Calculations on RbHg(HF2)F4 (P-1, no. 2) with DFT-r2SCAN yield an average QTAIM charge of Rb of 0.94 e, an average QTAIM charge of Hg of 1.92 e, an average QTAIM charge of H of 0.73 e and an average QTAIM charge of F of -0.60 e.
Calculations on Pd2PtAl3 (P4/mmm) with DFT-r2SCAN yield a shortest Pd–Al bond length of 2.64 Å and a shortest Pt–Al bond length of 2.65 Å.
With r²SCAN+rVV10, we obtain for thallium europium sulfide (TlEuS2) (R-3m, no. 166) a real part ε_1 of the complex permittivity for 633 nm light of 4.2 and an imaginary dielectric function ε_2(633 nm) of 1.3.
Calculations on Sc3Rh7P4 (C2/m) with DFT-r2SCAN yield a scandium 3d density of states at the Fermi energy per eV per scandium atom of 0.48, a rhodium 4d density of states at the Fermi energy per eV per rhodium atom of 0.59 and a phosphorus 3p density of states at the Fermi energy per eV per phosphorus atom of 0.32.
Calculations on Nb2MoTe2Se4 (R3m, no. 160) with r²SCAN+rVV10 yield a net magnetic moment μ of 0.2 Bohr magnetons per atom.
Calculations on calcium magnesium oxide (Ca6Mg2O) (Fm-3m, no. 225) with DFT-r2SCAN yield an imaginary part of the dielectric constant due to interband transitions at 0.5 eV of 40, an imaginary part of the dielectric constant due to interband transitions at 0.75 eV of 19, an imaginary part of the dielectric constant due to interband transitions at 1 eV of 21, an imaginary part of the dielectric constant due to interband transitions at 1.25 eV of 23, an imaginary part of the dielectric constant due to interband transitions at 1.5 eV of 14 and an imaginary part of the dielectric constant due to interband transitions at 2 eV of 8.5.
Calculations on monoclinic telluric acid (H6TeO6) with r²SCAN+rVV10 yield an energy spacing of the two uppermost valence bands of 0.00 eV.
Calculations on barium magnesium tin oxide (Ba4MgSn3O12) (Im-3m, no. 229) with DFT-r2SCAN yield a total spin moment M_spin with spin–orbit coupling (SOC) of 2.00 μB per formula unit.
Calculations on YNi9Cu2 intermetallic (P4/mbm, no. 127) with DFT-r2SCAN yield a maximum ρλ over the transport axes of 24.9 ×10⁻¹⁶ Ω m² and a charge-current spin polarization P_j of 38 %.
With r²SCAN+rVV10, we obtain for potassium palladium bromide (K2PdBr5) (I4mm, no. 107) an atomic volume of 32 Å^3/atom.
Calculations on EuTi(BO3)2 (R-3) with DFT-r2SCAN yield a Ti NQCC (absolute value) of 2.15 MHz, a frequency of the uppermost Ti NQR line of 0.461 MHz, a V_zz(B) of 2.73 ×10²¹ V/m², an asymmetry parameter η of the B EFG tensor of 0.00, a B NQCC (absolute value) of 2.68 MHz and a frequency of the uppermost B NQR line of 1.34 MHz.
Calculations on manganese vanadium sulfide (MnV3S6) (P6_322, no. 182) with DFT-r2SCAN yield a B_0 of 60 GPa.